r²SCAN predicts that Sc6Ru5Pt (Immm) has an interband ε2 averaged over 800–2500 nm of 13.
r²SCAN predicts that V4MoCr3 (Pmmm) has an interband ε2 averaged over 800–2500 nm of 30.
r²SCAN gives HoPt (Pnma) an interband ε2 averaged over 800–2500 nm of 32.
r²SCAN gives Y3Ru2Ge7 (Cmmm) an interband ε2 averaged over 800–2500 nm of 39.
r²SCAN predicts that RuLa2Ge (P21/m) has an interband ε2 averaged over 800–2500 nm of 40.
r²SCAN gives Cr2USi2 (I4/mmm) an interband ε2 averaged over 800–2500 nm of 24.
r²SCAN gives ordered Sr0.5Ca0.5IrSi (P4mm) an interband ε2 averaged over 800–2500 nm of 13.
r²SCAN predicts that Sn4In3ZnBa2 (P-4m2) has an interband ε2 averaged over 800–2500 nm of 26.
r²SCAN predicts that IrRhMoV (Pmmm) has an interband ε2 averaged over 800–2500 nm of 31.
r²SCAN gives InAu3Cu (Pmmn) an interband ε2 averaged over 800–2500 nm of 49.
r²SCAN gives PtVTa2N (P4/mmm) an interband ε2 averaged over 800–2500 nm of 33.
r²SCAN predicts that GaSc6As2Se3 (C2/m) has an interband ε2 averaged over 800–2500 nm of 14.